First-principles data

DFT-PBE run on Cl6 Cs2 Mn1 V1 (space group Fm3̄m) finished: volume = 26.6 Å³ per atom
r²SCAN+rVV10 run on Ag1 B1 K2 Se4 (space group P1̄) finished: volume = 26.8 Å³ per atom
DFT-PBE run on B4 Ba1 Ir4 (space group P4₂/n) finished: volume = 13.6 Å³ per atom
r²SCAN+U run on Ca6 F40 Ge1 Ti6 (space group P1̄) finished: calculated least direct gap = 5.11 eV
DFT-r2SCAN run on Ni7B2C (space group Cmc21) finished: magnetic moment = 0.00 μB per atom
DFT-r2SCAN run on C1 O1 Tm2 (space group R3̄m) (remark: 4f moments left out) finished: magnetic moment = 0.00 μB per atom
r²SCAN+rVV10 run on pyrite-type ruthenium ditelluride finished: density = 8.96 g/cm³, energy above competing phases = -411 meV/atom, cohesive energy = 4.31 eV/atom; vs observed: density 9.066 g/cm³ (pyrite)
DFT-r2SCAN run on Gd2 Hg1 Pd4 Pt1 (space group Cmmm) finished: volume = 18.2 Å³ per atom
r²SCAN+U run on FrFeSn2O6 (space group P-1) finished: energy above competing phases = 40 meV/atom
DFT-r2SCAN run on MgCoIO6 (space group P312) finished: magnetic moment = 0.00 μB per atom
r²SCAN+rVV10 run on Cs1 F3 O3 Os1 (space group P1̄) finished: magnetic moment = 0.00 μB per atom
DFT-r2SCAN run on Co3 Ga1 (space group Fm3̄m) finished: volume = 11.4 Å³ per atom